Simulation summary

the aqueous conversion of [MoCl(OH)3(H2O)2] (distorted octahedral, triplet) to [MoCl(OH)3(H2O)] (trigonal bipyramidal, triplet) (balanced by liquid water) was studied in r²SCAN-D4/SMD//B3LYP-D4 with no outer waters (remark: not checked against measurements), where its standard Gibbs energy change at 25 °C equals -0.2 kJ/mol.
Within LC-ωPBE-D3(BJ)/SMD//B3LYP-D4 with no outer waters, the aqueous conversion of [WO2(C2H4O2)(OH)2(H2O)] (distorted octahedral, singlet, ligand bound by 1 carboxyl O, protonated at carboxyl O) to [WO2(C2H3O2)(OH)(H2O)] (octahedral, singlet, ligand bound by 2 carboxyl O) (balanced by liquid water; ligand, in any protonation state: acetate) (remark: not checked against measurements) is found to have a standard Gibbs energy change at 25 °C of -1.3 kJ/mol.
the aqueous conversion of [Ba(H3SiO4)(H2O)7]⁺ (dodecahedral, singlet, ligand bound by 1 OH, protonated at O ×2 and coordinated O) to [Ba(H3SiO4)(H2O)8]⁺ (capped square antiprismatic, singlet, ligand bound by 1 OH, protonated at O ×2 and coordinated O) (balanced by liquid water; ligand, in any protonation state: silicate) was studied in PBE0-D3(BJ)/SMD//B3LYP-D4 with no outer waters (remark: not checked against measurements), where its standard Gibbs energy change at 25 °C equals 8.3 kJ/mol.
Within LC-ωPBE-D3(BJ)/SMD//B3LYP-D4 with no outer waters, the aqueous conversion of [MoOF3(OH)2]²⁻ (octahedral, doublet) to [MoO2F3]²⁻ (trigonal bipyramidal, doublet) (balanced by liquid water) (remark: not checked against measurements) is found to have a standard Gibbs energy change at 25 °C of 16.7 kJ/mol.
the aqueous conversion of [Zr(C3H2O4)(OH)3(H2O)]⁻ (distorted octahedral, singlet, ligand bound by 2 carboxyl O) to [Zr(C3H2O4)(OH)3]⁻ (trigonal bipyramidal, singlet, ligand bound by 2 carboxyl O) (balanced by liquid water; ligand, in any protonation state: malonate) was studied in ωB97M-V/SMD//B3LYP-D4 with no outer waters (remark: not checked against measurements), where its standard Gibbs energy change at 25 °C equals 16.0 kJ/mol.
Within ωB97M-V/SMD//B3LYP-D4 with no outer waters, the aqueous conversion of [Co(C4H4O5)(H2O)3] (octahedral, quartet, ligand bound by 1 alcohol OH and 2 carboxyl O, protonated at coordinated alcohol O) to [Co(C4H4O5)(H2O)4] (octahedral, quartet, ligand bound by 2 carboxyl O, protonated at alcohol O) (balanced by liquid water; ligand, in any protonation state: L-malate) (remark: not checked against measurements) is found to have a standard Gibbs energy change at 25 °C of 20.3 kJ/mol.
Within PBE0-D3(BJ)/SMD//B3LYP-D4 with no outer waters, the aqueous conversion of [Sc(C3H2O4)(H2O)4]⁺ (octahedral, singlet, ligand bound by 2 carboxyl O) to [Sc(C3H2O4)(H2O)5]⁺ (capped trigonal prismatic, singlet, ligand bound by 2 carboxyl O) (balanced by liquid water; ligand, in any protonation state: malonate) (remark: not checked against measurements) is found to have a standard Gibbs energy change at 25 °C of 12.0 kJ/mol.
the aqueous conversion of [TiO(H2O)5]²⁺ (octahedral, singlet) to [Ti(OH)2(H2O)4]²⁺ (octahedral, singlet) (liquid water as the balancing species) was studied in r²SCAN-D4/SMD//B3LYP-D4 with no outer waters (remark: not checked against measurements), where its standard Gibbs energy change at 25 °C equals -2.2 kJ/mol.
the aqueous conversion of [Fe(C2H4NO2)2(H2O)2]⁺ (octahedral, sextet, ligand bound by 2 amine N and 2 carboxyl O) to [Fe(C2H4NO2)(C2H5NO2)(OH)(H2O)3]⁺ (octahedral, sextet, ligand bound by 1 amine N and 1 carboxyl O, protonated at amine N) (balanced by liquid water; ligand, in any protonation state: glycinate) was studied in LC-ωPBE-D3(BJ)/SMD//B3LYP-D4 with no outer waters (remark: not checked against measurements), where its standard Gibbs energy change at 25 °C equals 38.3 kJ/mol.
the aqueous conversion of [La(HPO4)(H2O)8]⁺ (capped square antiprismatic, singlet, ligand bound by 1 phosphoryl O, protonated at phosphoryl O) to [La(HPO4)(H2O)7]⁺ (tricapped trigonal prismatic, singlet, ligand bound by 2 phosphoryl O, protonated at phosphoryl O) (balanced by liquid water; ligand, in any protonation state: phosphate) was studied in ωB97M-V/SMD//B3LYP-D4 with no outer waters (remark: not checked against measurements), where its standard Gibbs energy change at 25 °C equals -4.7 kJ/mol.
the aqueous conversion of [Ni(H2NSO3)(H2O)5]⁺ (octahedral, triplet, ligand bound by 1 amide N) to [Ni(H2NSO3)(H2O)4]⁺ (octahedral, triplet, ligand bound by 1 amide N and 1 sulfuryl O) (balanced by liquid water; ligand, in any protonation state: sulfamate) was studied in ωB97M-V/SMD//B3LYP-D4 with no outer waters (remark: not checked against measurements; a structure keeps a stray imaginary mode), where its standard Gibbs energy change at 25 °C equals 15.2 kJ/mol.
the aqueous conversion of [Ge(H2SiO4)(OH)4]²⁻ (trigonal bipyramidal, singlet, ligand bound by 1 O, protonated at O ×2) to [GeO(H2SiO4)(OH)2]²⁻ (tetrahedral, singlet, ligand bound by 1 O, protonated at O ×2) (balanced by liquid water; ligand, in any protonation state: silicate) was studied in r²SCAN-D4/SMD//B3LYP-D4 with no outer waters (remark: not checked against measurements), where its standard Gibbs energy change at 25 °C equals 13.4 kJ/mol.
Within r²SCAN-D4/SMD//B3LYP-D4 with no outer waters, the aqueous conversion of [Fe(C4H5NO4)(H2O)3]⁺ (octahedral, sextet, ligand bound by 1 amine N and 2 carboxyl O) to [Fe(C4H5NO4)(H2O)4]⁺ (capped trigonal prismatic, sextet, ligand bound by 1 amine N and 2 carboxyl O) (balanced by liquid water; ligand, in any protonation state: iminodiacetate) (remark: not checked against measurements) is found to have a standard Gibbs energy change at 25 °C of 16.8 kJ/mol.
Within r²SCAN-D4/SMD//B3LYP-D4 with no outer waters, the aqueous conversion of [In(C7H5O3)(OH)(H2O)4]⁺ (octahedral, singlet, ligand bound by 1 carboxyl O, protonated at phenolic O) to [In(C7H4O3)(H2O)4]⁺ (octahedral, singlet, ligand bound by 1 carboxyl O and 1 phenolic O) (balanced by liquid water; ligand, in any protonation state: salicylate) (remark: not checked against measurements) is found to have a standard Gibbs energy change at 25 °C of 9.1 kJ/mol.
the aqueous conversion of [ZrCl3(H2O)4]⁺ (pentagonal bipyramidal, singlet) to [ZrCl3(H2O)5]⁺ (dodecahedral, singlet) (liquid water as the balancing species) was studied in PBE0-D3(BJ)/SMD//B3LYP-D4 with no outer waters (remark: not checked against measurements), where its standard Gibbs energy change at 25 °C equals 14.7 kJ/mol.
the aqueous conversion of [Bi(C3H4N2)(OH)(H2O)5]²⁺ (distorted pentagonal bipyramidal, singlet, ligand bound by 1 ring N, protonated at ring N) to [Bi(C3H4N2)(OH)(H2O)3]²⁺ (square pyramidal, singlet, ligand bound by 1 ring N, protonated at ring N) (balanced by liquid water; ligand, in any protonation state: imidazole) was studied in PBE0-D3(BJ)/SMD//B3LYP-D4 with no outer waters (remark: not checked against measurements), where its standard Gibbs energy change at 25 °C equals -14.5 kJ/mol.